Simulation summary

Within r2SCAN, a carbon–vacancy defect pair (C_S–V_W) in tungstenite (WS₂) (space group P6₃/mmc, hexagonal) (2H polytype, at the measured lattice, charge 0) (remark: such values missed their lab check, which had only other elements) is found to have a S 2p binding energy shift relative to defect-free bulk in the initial-state approximation (single atom 4.4 Å from the defect centre) of 0.06 eV and a S 2p binding energy shift relative to defect-free bulk in the initial-state approximation (single atom 4.7 Å from the defect centre) of -0.12 eV.